CsCl-type CsAu (Pm-3m), holes; r2SCAN + SOC; thermopower S with 1e+18 carriers/cm³ at 600 K: 392 uV/K; thermopower S with 1e+19 carriers/cm³ at 600 K: 205 uV/K; thermopower S with 1e+20 carriers/cm³ at 600 K: 72 uV/K
rock-salt CsBr, electrons in the conduction band; r2SCAN + SOC; thermopower S with 1e+18 carriers/cm³ at 600 K: -461 uV/K; thermopower S with 1e+19 carriers/cm³ at 600 K: -267 uV/K; thermopower S with 1e+20 carriers/cm³ at 600 K: -104 uV/K
Al2InN3 (Cc, monoclinic), electrons in the conduction band; HSE06 + SOC; thermopower S with 1e+18 carriers/cm³ at 600 K: -411 uV/K; thermopower S with 1e+19 carriers/cm³ at 600 K: -220 uV/K; thermopower S with 1e+20 carriers/cm³ at 600 K: -74 uV/K
GaSr6N5 (P63/mcm, hexagonal), electrons in the conduction band; HSE06 + SOC; thermopower S with 1e+18 carriers/cm³ at 600 K: -448 uV/K; thermopower S with 1e+19 carriers/cm³ at 600 K: -254 uV/K; thermopower S with 1e+20 carriers/cm³ at 600 K: -99 uV/K